Computed values

trigonal V3Mo2Cr4 [P-3m1], at 5 GPa | BEEF-vdW | volume per atom 12.8 A^3/atom
Sc4GeTe3 [Pm-3m] | LDA | volume per atom 22.6 A^3/atom
trigonal LaRh2O6 [P-31m], +1.2% biaxial strain in the (10-10) plane | PBEsol | volume per atom 13.3 A^3/atom
trigonal CaMg2Hf9C3 [P-3m1] | r2SCAN | volume per atom 19.0 A^3/atom
tetragonal Ca2MgAu4Ga3 [P-4m2] | PBEsol | volume per atom 20.4 A^3/atom
Ca5Bi2O2 [P4/mmm], +2.4% biaxial strain in the (001) plane | HSE06 | volume per atom 25.2 A^3/atom
orthorhombic AgSn2Se3 [Immm], +1% biaxial strain in the (001) plane | SevenNet-0 (machine-learned potential) | volume per atom 25.4 A^3/atom
trigonal Mn6C [P-31m] | HSE06 | volume per atom 9.5 A^3/atom
orthorhombic Ca3ScNSb2 [Immm] | r2SCAN | volume per atom 24.4 A^3/atom
tetragonal V5MnFe4 [P4/mmm] | MACE-MPA-0 (machine-learned potential) | volume per atom 11.8 A^3/atom
tetragonal Zr3W2 [I4/mmm], +0.8% uniaxial strain along [001] | r2SCAN+SOC | volume per atom 19.8 A^3/atom
orthorhombic Ni2AgSn [Ama2], at 2 GPa | SevenNet-l3i5 (machine-learned potential) | volume per atom 14.8 A^3/atom